Calculated properties

| Crystal | Symmetry | Case | Theory | Remark | Result |
|---|---|---|---|---|---|
| BaMg4O5 | C2/m | - | PBE0-1/3 | - | theoretical VBM–CBM gap 5.70 eV |
| Ga3Co2Ru | P4/mmm, no. 123 | - | HSE06 hybrid DFT | - | density of electronic states g(E) within roughly 0.2 eV on either side of the Fermi level 0.205 states/eV per atom; isotropic shear modulus μ (Hill approximation) 108.6 GPa; Young's modulus (Voigt–Reuss–Hill average) 277.1 GPa; elastic stiffness c11 339.5 GPa; elastic stiffness c12 133.1 GPa; elastic stiffness c13 140.7 GPa |
| Cs2CaCl2I2 | I4/mmm | -1.5% uniaxial strain along [100] | B3PW91 | - | theoretical Eg^dir 5.823 eV |
| CdSr2Sb2 | Cmc2_1, no. 36 | uniaxial strain ε = +1% along [001] | r2SCAN meta-GGA | without LO-TO splitting | highest phonon wavenumber at q = 0 (without LO–TO splitting) 151 cm⁻¹ |
| Sc2Si | P6_3/mmc, no. 194 | - | SevenNet-l3i5 (machine-learned potential) | - | lowest Γ-point phonon frequency excluding acoustic modes (imaginary reported as negative) 121.7 cm⁻¹ |
| Ca3Al2GaSi2TaO14 | C2, no. 5 | - | r2SCAN meta-GGA | - | electron effective mass m* 1.35 m0 |
| Ga2Sc4N | I4/mmm, no. 139 | - | DFT (PBEsol) | - | average volume per atom 18.2 Å^3/atom |
| LaMg6Ca | P-6m2, no. 187 | - | DFT (PBEsol) | - | electron-phonon resistivity at 300 K 84.7 μΩ cm |
| PtTa | P4/nmm, no. 129 | +3% biaxial strain parallel to (100), zero out-of-plane strain | EAM (force field) | - | lowest Γ-point phonon frequency excluding acoustic modes (imaginary reported as negative) 80.43 cm⁻¹ |
| NaRb2AsCl6 | Fm-3m, no. 225 | - | DFT (PBEsol) | - | photon energy at which the absorption coefficient reaches 10 μm⁻¹ 3.348 eV; reflectivity R(λ = 589 nm) 12.81 %; index of refraction n for 589 nm light 2.115; optical extinction coefficient at a wavelength of 589 nm 0.000; index of refraction n for 193 nm light 1.373; optical extinction coefficient at a wavelength of 193 nm 1.084 |
| TiMoZrTe6 | R3, no. 146 | - | HSE06 hybrid DFT | doubtful: it includes the strain energy of another functional's geometry | enthalpy of mixing ΔH_mix from the R-3 end members Mo2TiTe6 and Zr2TiTe6 -15.13 meV per atom |
| CaRuZn | Imma | - | PET-OMAD-S (machine-learned potential) | - | lowest Γ-point phonon frequency excluding acoustic modes (imaginary reported as negative) 132.1 cm⁻¹ |